Calculated properties

We ran DD-r²SCAN on an In_C center in carbon (C) (Fd3̄m) (N↑ − N↓ equivalent to 1 μB at q = 0 and 0 μB at q = -1) and found that its acceptor ionization energy (0/-1) is 1.79 eV and its (0/-1) charge transition level below the CBM is 3.80 eV.